With r²SCAN, we obtain for Sc2FeZn3 [R-3m] an average Bader volume per Sc atom of 12.2 Å³, an average Bader volume per Fe atom of 18.3 Å³ and an average Bader volume per Zn atom of 18.2 Å³.
With r2SCAN+rVV10, we obtain for ordered TaSe1.5S0.5 [P-6m2, No. 187] an average Bader volume per Ta atom of 13.6 Å³, an average Bader volume per Se atom of 26.2 Å³ and an average Bader volume per S atom of 24.4 Å³.